We ran r²SCAN on copper cobaltite (CuCo₂O₄) (space group #10) and found that its site magnetic moment (max.) is 0.45 Bohr magnetons, its saturation magnetization is 0.15 T, its spin polarization ratio at the Fermi energy (absolute value) is 98 % and its energetic preference for ferromagnetism over the lowest-lying alternative ordering is 26 meV per magnetic atom.

When Be₃GaAsTe₃ (space group #160) is calculated with r2SCAN+rVV10, the net spin moment is 0.00 μ_B/atom.

We ran r²SCAN on MgAl2P2 (space group R-3m) and found that its calculated band-gap energy is 0.44 eV.

We ran r2SCAN+U on the gold chromium oxide AuCrO₂ (space group #166) and found that its site magnetic moment (max.) is 2.48 Bohr magnetons, its saturation magnetization is 0.00 T and its energetic preference for ferromagnetism over the lowest-lying alternative ordering is -4 meV per magnetic atom.

We ran the learned potential PET-OMATPES, at its own relaxed structure and not DFT's on the lanthanum chromium nitride La₃Cr₂N₆ (space group #139) and found that its equilibrium volume predicted by a machine-learned interatomic potential is 13.49 Å³/atom, its MLFF-predicted E_form after MLFF relaxation is -1.239 eV/atom and its formation energy with respect to competing phases, with relaxations and energies from the same ML interatomic potential is 83 meV per atom.

When the lithium thallium mercury telluride Li₃TlHg₂Te₄ (space group #119) is calculated with r²SCAN, the net spin moment is 0.00 μ_B/atom.

We ran r²SCAN on Sc4ZnGa (space group I422) and found that its site magnetic moment (max.) is 0.31 Bohr magnetons, its saturation magnetization is 0.22 T, its spin polarization ratio at the Fermi energy (absolute value) is 22 % and its energetic preference for ferromagnetism over the lowest-lying alternative ordering is 27 meV per magnetic atom.

When elpasolite Rb₂NaBiF₆ is calculated with HSE, the net spin moment is 0.00 μ_B/atom.